Calculated properties

Formula & Space group & System & Method & Density of states within about 0.2 eV of the Fermi level [states/eV per atom] \\
\hline
ScTa3Zr2 & P-62m & on the lattice of ScHf3Zr2 & r2SCAN-L & 1.313 \\